Computed values

Ba2SrTeS2 (Cm); PBEsol+D3(BJ) (remark: doubtful: it includes the strain energy of another functional's geometry); formation energy: -2.06 eV atom⁻¹